α-cristobalite SiO2(101) with 4.9 Si-H per nm², O atom (in C5H9O2; bonded to H and C; donating an H bond to O) of reacted acetylacetone (enol) (turned into C5H9O2 (with H from the slab, on Si)), coverage 0.61 per nm²
functional: HSE06 ΔSCF on r2SCAN+rVV10 geometries
remark: its lab check passed, but had no case like this; other products may be lower
EB(O 1s) (adsorbate-free surface E_vac = 0, calibrated to one experimental line): 538.04 eV
O 1s chemical shift referenced to the substrate's own O 1s line: 0.41 eV